{"formula": "the intermediate in the aqueous oxidation of the Cd-Se bond of Cd(OH)(H2O)2-SeH (a cluster model of CdSe) by H2O2", "case": "3 further explicit waters, etchant at 1 mol/L, multistep oxidation; at this point: with the bond whole and a new group other than water on the metal", "xc": "B3LYP-D4/C-PCM", "Cd-Se bond distance (bond to the leaving group) [Å]": 2.576}